DFT results

Calculations on the reaction Al(C2H5)2(EtCp)* → Al(C2H5)(EtCp)* + C2H5* on Al-terminated RuAl(100) with optB88-vdW//rev-vdW-DF2 (remark: this method puts whole depositions too far uphill) yield a reaction energy E_rxn, non-interacting separate adsorbates of 0.04 eV.